According to r2SCAN, VW2Mo (Immm) has a states at Fermi level with spin-orbit coupling of 0.42 per eV per atom.
At the r2SCAN level, ordered W0.25Mo0.75 (P2/m) shows a states at Fermi level with spin-orbit coupling of 0.50 per eV per atom.